Computed values

We ran r2SCAN on Cd2Al in P-62m and found that its cell volume per atom is 21.0 Å^3/atom.